r2SCAN+rVV10 run on a-Si3N4 with 4.3 NH2/nm² and 4.3 NH/nm², reaction [C2H3O2]* + HfCp(OMe)3 → OMe* + [C2H3O2]Hf(C5H5)(OMe)2 (HfCp(OMe)3 = (cyclopentadienyl)trimethoxohafnium) at a full inhibitor layer of acetic acid (bound by AcOH + NH2* → C2H3O2* + NH3; 4.3 per nm²), less one molecule per cell,, 1.16 nm² cell (remark: one patch of a glass that a learned potential made; the slab has a lower form) finished: atoms-in-molecules (AIM) charge of the reacting Si atom at the transition state = 3.16 e, atoms-in-molecules (AIM) charge of the reacting Hf atom at the transition state = 2.56 e
r2SCAN+rVV10 run on Si-CH3-terminated amorphous SiO2 (4.1 groups per nm²), reaction Hf(MeCp)2Me(OMe) → Hf(MeCp)2(OMe)* + Me* (opening one of the surface's Si-O bonds; Hf(MeCp)2Me(OMe) = methoxo(methyl)bis(methylcyclopentadienyl)hafnium), 1.45 nm² cell (remark: one patch of a glass that a learned potential made; the slab may have a lower form) finished: atoms-in-molecules (AIM) charge of the reacting Si atom at the transition state = 3.30 e, atoms-in-molecules (AIM) charge of the reacting O atom at the transition state = -1.68 e, atoms-in-molecules (AIM) charge of the reacting Hf atom at the transition state = 2.35 e, atoms-in-molecules (AIM) charge of the reacting C atom at the transition state = -0.59 e